## V2O(BO3) [P21/c]
r2SCAN+U results
volume scaling exponent of the magnetic moment: 0.26
bulk modulus B: 166 GPa

## La4ZnAl [C2/m]
DFT (r2SCAN) results
volume scaling exponent of the magnetic moment: 0.56
bulk modulus B: 35.4 GPa